Calculated properties

CdFeO2 in I4122
functional: DFT (LDA)
remark: doubtful: it includes the strain energy of another functional's geometry
energy of mixing ΔE_mix (reference states: FeO and CdO, both in space group P42/mmc): -26.81 meV/atom